Calculated properties

Within r2SCAN, Li(Sn) in MgPbSnSe₃ in No. 156 (substituted fraction x = 1/4) is found to have a lattice parameter a of 4.107 Å, a unit cell dimension c of 10.28 Å, an average of the 6 shortest interatomic distances from the doping site of 2.906 Å and a relative change in volume per atom of -3.257 %.